| compound | symmetry | method | result | lab value |
|---|---|---|---|---|
| alpha-cristobalite SiO2 | P4_12_12, no. 92 | GGA-PBEsol | calculated E_g 5.55 eV | SiO2 (amorphous, fused silica): band gap 8.9 eV |
| SnSiO4 | I41/a | revTPSS | CBM effective mass 0.26 m₀ | - |